Calculated properties

* the gas-phase ion-pair formation e⁻ + GeH2(PMe3) → GeH(PMe3)⁺ + H⁻ + e⁻: CCSD(T)//ωB97X-D3(BJ) (remark: not checked against measurements) 0 K thermochemical threshold energy 8.40 eV
* the gas-phase dissociative electron attachment e⁻ + SnCl3(OMe) → SnCl2(OMe)⁻ + Cl: r2SCAN-D4//ωB97X-D3(BJ) (remark: not checked against measurements) 0 K thermochemical threshold energy -0.18 eV
* gas-phase dissociative ionization e⁻ + YCp3 → YCp2⁺ + Cp + 2 e⁻: PBE0-D3(BJ)//ωB97X-D3(BJ) (remark: not checked against measurements) 0 K thermochemical threshold energy 8.66 eV
* the gas-phase dissociative ionization e⁻ + InMeF(dmp) → InF(dmp) + CH3⁺ + 2 e⁻, dmp: 3-dimethylaminopropyl: r2SCAN-D4//ωB97X-D3(BJ) (remark: not checked against measurements) 0 K thermochemical threshold energy 12.60 eV
* gas-phase dissociative electron attachment e⁻ + GeH3(OMe) → GeH2(OMe)⁻ + H: ωB97M-V//ωB97X-D3(BJ) (remark: not checked against measurements) 0 K thermochemical threshold energy 1.62 eV
* dissociative electron attachment to gas-phase LuF2 yielding F⁻ and LuF: PBE0-D3(BJ)//ωB97X-D3(BJ) (remark: not checked against measurements) 0 K thermochemical threshold energy 2.58 eV
* gas-phase EI fragmentation Bi(NH2) + e⁻ → [NH2]⁺ + Bi + 2e⁻: CCSD(T)//ωB97X-D3(BJ) (remark: not checked against measurements) 0 K thermochemical threshold energy 13.05 eV
* gas-phase ion-pair formation e⁻ + Ni(CO)3(OH2) → Ni(CO)2(OH2)⁻ (as loosely held pieces) + CO⁺ + e⁻: ωB97M-V//ωB97X-D3(BJ) (remark: not checked against measurements; the double hybrid and the other functionals disagree) 0 K thermochemical threshold energy 14.78 eV
* the gas-phase dissociative electron attachment e⁻ + InH2(NMe3) → InH2⁻ + NMe3: PBE0-D3(BJ)//ωB97X-D3(BJ) (remark: not checked against measurements) 0 K thermochemical threshold energy -0.57 eV
* the gas-phase dissociative electron attachment e⁻ + 4-MeOC6H4NH2 → C6H6N (SMILES Nc1cc[c]cc1) + OCH3⁻, parent molecule: 4-methoxyaniline: B2GP-PLYP-D3(BJ)//ωB97X-D3(BJ) (remark: not checked against measurements) 0 K thermochemical threshold energy 2.80 eV
* the gas-phase dissociative electron attachment e⁻ + TaF2 → TaF + F⁻: r2SCAN-D4//ωB97X-D3(BJ) (remark: not checked against measurements; a ground state's spin is unsure) 0 K thermochemical threshold energy 3.68 eV
* the gas-phase ion-pair formation e⁻ + BiBr2 → BiBr⁺ + Br⁻ + e⁻: r2SCAN-D4//ωB97X-D3(BJ) (remark: not checked against measurements) 0 K thermochemical threshold energy 7.13 eV
* gas-phase dissociative electron attachment e⁻ + ZnMe(tBu) → ZnMe⁻ + tBu: PBE0-D3(BJ)//ωB97X-D3(BJ) (remark: not checked against measurements) 0 K thermochemical threshold energy 1.61 eV
* gas-phase dissociative ionization e⁻ + SiHMe3 → SiMe3 + H⁺ + 2 e⁻: B2GP-PLYP-D3(BJ)//ωB97X-D3(BJ) (remark: not checked against measurements) 0 K thermochemical threshold energy 17.49 eV
* gas-phase dissociative electron attachment e⁻ + SbMe2(NHMe) → SbMe2 + NHMe⁻: B2GP-PLYP-D3(BJ)//ωB97X-D3(BJ) (remark: not checked against measurements) 0 K thermochemical threshold energy 2.12 eV
* gas-phase dissociative ionization e⁻ + ZnH(NEt2) → Zn(NEt2)⁺ + H + 2 e⁻: ωB97M-V//ωB97X-D3(BJ) (remark: not checked against measurements) 0 K thermochemical threshold energy 10.65 eV
* gas-phase dissociative ionization e⁻ + GaH(OtBu) → GaH + OtBu⁺ (rearranged) + 2 e⁻: PBE0-D3(BJ)//ωB97X-D3(BJ) (remark: not checked against measurements) 0 K thermochemical threshold energy 8.28 eV
* the gas-phase ion-pair formation e⁻ + W(CO)4(NCMe) → W(CO)3(NCMe)⁻ + CO⁺ + e⁻, NCMe: acetonitrile: PBE0-D3(BJ)//ωB97X-D3(BJ) (remark: not checked against measurements) 0 K thermochemical threshold energy 14.26 eV
* the gas-phase dissociative electron attachment e⁻ + NO → N + O⁻: CCSD(T)//ωB97X-D3(BJ) (remark: not checked against measurements) 0 K thermochemical threshold energy 4.96 eV
* the gas-phase dissociative ionization e⁻ + Fe(PF3)2 → Fe(PF3)⁺ + PF3 + 2 e⁻: r2SCAN-D4//ωB97X-D3(BJ) (remark: not checked against measurements) 0 K thermochemical threshold energy 8.33 eV
* gas-phase dissociative ionization e⁻ + Ni(MeCp) → Ni⁺ + MeCp + 2 e⁻: PBE0-D3(BJ)//ωB97X-D3(BJ) (remark: not checked against measurements) 0 K thermochemical threshold energy 10.38 eV
* gas-phase DEA reaction SnFBr2 + e⁻ → SnBr2⁻ + F: B2GP-PLYP-D3(BJ)//ωB97X-D3(BJ) (remark: not checked against measurements) 0 K thermochemical threshold energy 1.20 eV
* the gas-phase dissociative ionization e⁻ + InH2(OSiMe3) → InH2 + OSiMe3⁺ (rearranged) + 2 e⁻: CCSD(T)//ωB97X-D3(BJ) (remark: not checked against measurements) 0 K thermochemical threshold energy 10.28 eV
* SiH⁻ formation through loss of neutral SiH3O in DEA to gaseous SiH(OSiH3): r2SCAN-D4//ωB97X-D3(BJ) (remark: not checked against measurements) 0 K thermochemical threshold energy 3.57 eV
* dissociative (e,2e) reaction of gas-phase LaCl2I leading to neutral LaCl2 and the I⁺ ion: PBE0-D3(BJ)//ωB97X-D3(BJ) (remark: not checked against measurements; includes a large, rough spin-orbit shift) 0 K thermochemical threshold energy 14.20 eV
* RuF2⁻ formation through loss of neutral NH2 in DEA to gaseous RuF2(NH2): B2GP-PLYP-D3(BJ)//ωB97X-D3(BJ) (remark: not checked against measurements; a ground state's spin is unsure) 0 K thermochemical threshold energy 0.10 eV
* gas-phase dissociative electron attachment e⁻ + MoCp2H2 → MoCpH2 + Cp⁻: ωB97M-V//ωB97X-D3(BJ) (remark: not checked against measurements) 0 K thermochemical threshold energy 3.11 eV
* gas-phase ion-pair formation e⁻ + RuCp2 → RuCp⁺ + Cp⁻ + e⁻: B2GP-PLYP-D3(BJ)//ωB97X-D3(BJ) (remark: not checked against measurements) 0 K thermochemical threshold energy 10.06 eV
* polar dissociation of an isolated MoF2 molecule to MoF⁺ and F⁻ by electron impact: B2GP-PLYP-D3(BJ)//ωB97X-D3(BJ) (remark: not checked against measurements) 0 K thermochemical threshold energy 9.82 eV
* the gas-phase dissociative electron attachment e⁻ + MeSO3H → CH2SO2OH + H⁻, parent molecule: methanesulfonic acid: CCSD(T)//ωB97X-D3(BJ) (remark: not checked against measurements) 0 K thermochemical threshold energy 3.73 eV
* gas-phase ion-pair formation e⁻ + SeMe(CF3) → SeMe⁺ + CF3⁻ + e⁻: ωB97M-V//ωB97X-D3(BJ) (remark: not checked against measurements) 0 K thermochemical threshold energy 9.79 eV
* TiF2(OH)⁻ formation through loss of neutral OH in DEA to gaseous TiF2(OH)2: PBE0-D3(BJ)//ωB97X-D3(BJ) (remark: not checked against measurements) 0 K thermochemical threshold energy 3.86 eV